DFT results

When a neutral H interstitial in Al3PAs2 [I-4m2] (30-atom cell) is calculated with r2SCAN+D3(BJ) (remark: doubtful: the run may have ended in a false, metastable or unconverged electronic or spin state), the cell spin magnetic moment is 0.001 Bohr magnetons and the largest on-site spin moment is 0.000 Bohr magnetons.